Computed values

DFT (r2SCAN) predicts that OP₄Sc₅ (space group I4) has a DOS within ~0.4 eV of EF of 0.212 states/eV per atom. DFT (PBEsol) predicts that CoFeGa₂Hf₂Ir₂ (space group P4̄m2) has a DOS within ~0.4 eV of EF of 0.422 states/eV per atom, a spin polarisation in the vicinity of the Fermi level of -0.76 %, a Hill-averaged shear modulus GH of 75.31 GPa, an E_Hill of 202.1 GPa, a C11 of 328.9 GPa and a C12 of 128.2 GPa. DFT (PBEsol) predicts that InSc (space group P4/mmm) has a DOS within ~0.4 eV of EF of 0.866 states/eV per atom. r2SCAN+SOC gives Cu₆PdRh (space group P4/mmm) a DOS within ~0.4 eV of EF of 0.642 states/eV per atom.